compound & symmetry & system & functional & result \\
\hline
ordered Si$_{0.5}$Ge$_{0.5}$O$_2$ & Cmmm & - & PET-OMAD-S (machine-learned potential) & cell volume per atom 8.6 Å³/atom \\
NbCr$_2$RuCN & Pm & +2% biaxial strain in (001), no Poisson relaxation & GGA-PBE & DOS within ~0.4 eV of E$_F$ 0.730 states/eV per atom; strain energy 13.98 meV per atom; average in-plane stress (tensile positive) 9.418 GPa \\